DFT results

near-interfacial oxygen vacancy in the SiO2/Si(001) system (1.3 Å into the amorphous SiO2 from interface 1, total charge +1, reaction: Si-H-Si → Si-Si + H on a nearby anion) was studied in r2SCAN + transition-state theory with a kT/h prefactor (remark: one path at one site in one model; the products have a lower arrangement; not checked against measurements), where its base-10 logarithm of the reverse rate constant (s⁻¹) including zero-point energy at 125 °C equals -3.3 and its base-10 logarithm of the reverse rate constant (s⁻¹) including zero-point energy at 400 °C equals 3.5. a Si₂Ge-back-bonded Ge dangling bond near the interface of SiO2 with strain-free Si0.75Ge0.25(001) (0.9 Å into the Si0.75Ge0.25 from interface 1, total charge +1, reaction: Ge-H + H on an anion → bare Ge + H2) was studied in r2SCAN + transition-state theory with a kT/h prefactor (remark: one path at one site in one model; the same calculation in HSE06 missed its lab check), where its base-10 logarithm of the reverse rate constant (s⁻¹) including zero-point energy at 125 °C equals 7.0 and its base-10 logarithm of the reverse rate constant (s⁻¹) including zero-point energy at 400 °C equals 9.7. a Si dangling bond (backed by two Si and one Ge) near the interface of HfO2/SiO2 on Si0.75Ge0.25(001) strained to Si (0.4 Å into the Si0.75Ge0.25 from interface 1, the upper (001) face of Si0.75Ge0.25 against SiO2, total charge +1, reaction: Si-H → bare Si + H in a nearby bond) was studied in r2SCAN + transition-state theory with a kT/h prefactor (remark: one path at one site in one model; the products have a lower arrangement; the same calculation in HSE06 missed its lab check), where its base-10 logarithm of the reverse rate constant (s⁻¹) including zero-point energy at 125 °C equals 7.9 and its base-10 logarithm of the reverse rate constant (s⁻¹) including zero-point energy at 400 °C equals 10.2.